1T-niobium disulfide in #164, uniaxial strain ε = -2.4% along [1-100] by rev-vdW-DF2 → density of states N(E) averaged over approximately E_F ± 0.2 eV 0.531 states/eV per atom, average Fermi velocity 4.917 10⁵ m/s, strain energy E_s 5.617 meV per atom, stress along the uniaxial loading direction (positive for tension) -3.984 GPa
RhRb2CsO4 in #119, uniaxial strain ε = -1% along [001] by PBEsol → density of states N(E) averaged over approximately E_F ± 0.2 eV 0.497 states/eV per atom, degree of spin polarisation around E_F 99.31 %, largest atomic spin magnetic moment 0.899 μ_B, strain energy E_s 0.304 meV per atom, stress along the uniaxial loading direction (positive for tension) -0.332 GPa
TaGe in #71 by r2SCAN → density of states N(E) averaged over approximately E_F ± 0.2 eV 0.207 states/eV per atom, average Fermi velocity 4.256 10⁵ m/s, G_H 82.08 GPa, Young's modulus (Voigt–Reuss–Hill average) 212.4 GPa, Poisson's ratio ν_H in the Hill approximation 0.294, polycrystalline P-wave velocity 4.821 km s⁻¹
PdPt5Ta4 in #123 by LDA → density of states N(E) averaged over approximately E_F ± 0.2 eV 0.697 states/eV per atom
TiZrHfSe6 in #149, (0001) plane strained biaxially by +0.5% by rev-vdW-DF2 → density of states N(E) averaged over approximately E_F ± 0.2 eV 0.151 states/eV per atom, strain energy E_s 0.362 meV per atom, average of the two in-plane principal stresses (tension taken as positive) 0.608 GPa
AlNiLa in #189, (0001) plane strained biaxially by +0.8% by r2SCAN → density of states N(E) averaged over approximately E_F ± 0.2 eV 0.712 states/eV per atom, strain energy E_s 0.738 meV per atom, average of the two in-plane principal stresses (tension taken as positive) 0.559 GPa
MoTi in #129 by r2SCAN → density of states N(E) averaged over approximately E_F ± 0.2 eV 1.322 states/eV per atom, average Fermi velocity 3.280 10⁵ m/s
Cr3V3Ge2 in #25, [010]–[001] shear strain: +4.5% by LDA → density of states N(E) averaged over approximately E_F ± 0.2 eV 0.491 states/eV per atom
AlGa2NAs2 in #164 by OFR2 → density of states N(E) averaged over approximately E_F ± 0.2 eV 0.329 states/eV per atom
Ca2Au4Zn3Ga in P-4m2, -4.5% uniaxial strain along [110], other dimensions held by PBEsol (remark: doubtful) → density of states N(E) averaged over approximately E_F ± 0.2 eV 0.402 states/eV per atom
Y4SbTe3 in Cmmm by OFR2 → density of states N(E) averaged over approximately E_F ± 0.2 eV 0.493 states/eV per atom
GaInY4N2 in #187 by MS0 → density of states N(E) averaged over approximately E_F ± 0.2 eV 0.501 states/eV per atom
Co2MoTi3Si3 in #38, (001) plane strained biaxially by -1% by PBEsol → density of states N(E) averaged over approximately E_F ± 0.2 eV 0.550 states/eV per atom, strain energy E_s 2.980 meV per atom, average of the two in-plane principal stresses (tension taken as positive) -3.722 GPa
Ti3Nb2N5 in #187 by PBEsol → density of states N(E) averaged over approximately E_F ± 0.2 eV 0.615 states/eV per atom, degree of spin polarisation around E_F -0.98 %, largest atomic spin magnetic moment 0.276 μ_B
MoP2 in C2/m by PBEsol → density of states N(E) averaged over approximately E_F ± 0.2 eV 0.219 states/eV per atom, G_H 126.6 GPa, Young's modulus (Voigt–Reuss–Hill average) 312.4 GPa, Poisson's ratio ν_H in the Hill approximation 0.234, polycrystalline P-wave velocity 7.719 km s⁻¹, polycrystalline shear wave velocity 4.550 km s⁻¹
Ag2Pt4MoTi in #115, in the unit cell of TiMoCo4Ag2 by HSE06 → density of states N(E) averaged over approximately E_F ± 0.2 eV 0.545 states/eV per atom
Ni2Ru3Mo in #38, uniaxial strain ε = +1% along [100] by PBEsol → density of states N(E) averaged over approximately E_F ± 0.2 eV 1.040 states/eV per atom, strain energy E_s 1.660 meV per atom, stress along the uniaxial loading direction (positive for tension) 4.365 GPa
gold, uniaxial strain ε = +2.4% along [110] by MS1 → density of states N(E) averaged over approximately E_F ± 0.2 eV 0.281 states/eV per atom, average Fermi velocity 13.54 10⁵ m/s
SnPt5Sb in #123, at a pressure of 6 GPa by rSCAN → density of states N(E) averaged over approximately E_F ± 0.2 eV 0.389 states/eV per atom
Ni2CoTi in #123, in the unit cell of TiNi2Pd by r2SCAN → density of states N(E) averaged over approximately E_F ± 0.2 eV 0.542 states/eV per atom, average Fermi velocity 2.085 10⁵ m/s, degree of spin polarisation around E_F -88.95 %, G_H 74.77 GPa, Young's modulus (Voigt–Reuss–Hill average) 185.4 GPa, second-order elastic constant C11 162.6 GPa
MoHfSnS6 in #156, at a pressure of 6 GPa by r²SCAN+SOC → density of states N(E) averaged over approximately E_F ± 0.2 eV 0.180 states/eV per atom
Ti4AlC2Te in P-6m2, on the lattice of Ti4AlC2Se by OFR2 → density of states N(E) averaged over approximately E_F ± 0.2 eV 0.290 states/eV per atom
NaFeP in P4/nmm, at 1.5 GPa by vdW-DF-cx → density of states N(E) averaged over approximately E_F ± 0.2 eV 0.435 states/eV per atom
NbIrCuAl in P42/mmc by HSE06 → density of states N(E) averaged over approximately E_F ± 0.2 eV 0.284 states/eV per atom
Cr3Si-type PtMo3, at a pressure of 20 GPa by HSE06 → density of states N(E) averaged over approximately E_F ± 0.2 eV 0.485 states/eV per atom
CrCu2ZnN in P4/mmm, -4.5% biaxial strain in the (001) plane by PBEsol+SOC → density of states N(E) averaged over approximately E_F ± 0.2 eV 0.511 states/eV per atom, largest atomic spin magnetic moment 1.232 μ_B, magnitude of the largest atomic orbital magnetic moment 0.008 μ_B
WTa3B3 in #160, at a pressure of 12 GPa by optB88-vdW → density of states N(E) averaged over approximately E_F ± 0.2 eV 0.417 states/eV per atom
HfFe4Zr in F-43m, +2% uniaxial strain along [001], other dimensions held by LDA → density of states N(E) averaged over approximately E_F ± 0.2 eV 1.268 states/eV per atom, degree of spin polarisation around E_F -16.58 %, largest atomic spin magnetic moment 1.441 μ_B, MCA energy (positive for easy-axis anisotropy) 0.031 meV per atom, magnetocrystalline anisotropy constant K (K > 0 for an easy axis) 0.373 MJ/m³, μ_orb of the most magnetic element 0.063 μ_B
FeBe5 in #216 by r2SCAN → density of states N(E) averaged over approximately E_F ± 0.2 eV 0.459 states/eV per atom, degree of spin polarisation around E_F -71.96 %, largest atomic spin magnetic moment 1.871 μ_B
AgCu4Ir in #156, uniaxial strain ε = +3% along [11-20] by HSE06 (remark: doubtful: the average over energy may be far from the value at the Fermi level itself, and can even change the other way) → density of states N(E) averaged over approximately E_F ± 0.2 eV 0.383 states/eV per atom
LaPdAl in C2/m by AM05 → density of states N(E) averaged over approximately E_F ± 0.2 eV 0.522 states/eV per atom
Al2CuMo in #123, (100) plane strained biaxially by +2.4% by PBEsol → density of states N(E) averaged over approximately E_F ± 0.2 eV 0.640 states/eV per atom, average Fermi velocity 3.454 10⁵ m/s, strain energy E_s 8.187 meV per atom, average of the two in-plane principal stresses (tension taken as positive) 3.737 GPa